Calculated properties

CCSD(T)//PBE0-D3(BJ) gives the gas-phase reaction NiCl2(OMe2) → NiCl2 + Me2O (remark: the program warned about an electronic state) a bond dissociation enthalpy at 298 K of 93.5 kJ/mol. CCSD(T)//PBE0-D3(BJ) gives the gas-phase reaction Cu(NMe2) → Cu + NMe2 (remark: not checked against measurements; the program warned about an electronic state) a bond dissociation enthalpy at 298 K of 206.6 kJ/mol.